Calculated properties

Compound  Symmetry  experimental value  Functional  Remark  Formation energy from the elements [eV/atom]
GaS  R3m  GaS (P63/mmc): formation enthalpy -196 kJ/mol  DFT (LDA)  doubtful: it includes the strain energy of another functional's geometry  -0.72